Simulation summary

Rb2Ag2HfTe4 (C2/m) / HSE / calculated bandgap energy 0.45 eV
SrFeSn2Ge (I4mm) / GGA-PBEsol / bulk elastic modulus 65 GPa